Heusler ScNi2Ga, compare: mixture by RPBE against the same mixture => E_RPBE(compound) − E_RPBE(competing-phase mixture) 19 meV per atom